{"formula": "substitutional Mo on the Al site at the Al3Sc(111)/Ru(0001) coincidence interface", "case": "Al-site substitution 1.1 Å from the interfacial plane, one impurity atom per 0.87 nm², supercell of 3:13 surface unit cells, 16.1° in-plane rotation, 2.7% and 2.7% strain applied to Ru", "xc": "r²SCAN", "remark": "not checked against measurements; an idealized interface, with no sites tried inside the Ru", "segregation energy relative to a substitutional site in bulk Al3Sc (negative = favorable segregation) [eV]": 0.12}